beta-MgMoO4 by DFT (r2SCAN) => calculated band gap volume deformation potential 0.94 eV, pressure derivative of the band gap -10.2 meV per GPa, calculated dE_g^dir/d ln V 0.63 eV